First-principles data

| compound | case | theory | remark | chemical shift ΔEb of the bromine 3d5/2 binding energy relative to bromine bonded to hafnium in HfBr4 vapour [eV] | initial-state term of ΔEB(Br 3d5/2) relative to Br attached to Hf in HfBr4 gas [eV] | final-state contribution to the Br 3d5/2 core-level shift relative to Br bonded to Hf in gas-phase HfBr4 [eV] |
|---|---|---|---|---|---|---|
| hydroxylated α-Al2O3(0001) surface with 15.3 bridging OH groups per nm² | Br atom (in Br3Hf; bonded to Hf; accepting an H bond from O; Br-Hf 2.56 Å; one of 2 alike) of the adsorbed product of the step O-H* + HfBr4 → O-HfBr3* + HBr, surface concentration Γ = 0.73 nm⁻² | r2SCAN ΔSCF on r2SCAN+rVV10 geometries | not checked against measurements; the product may have lower forms | -3.12 | -2.34 | -0.78 |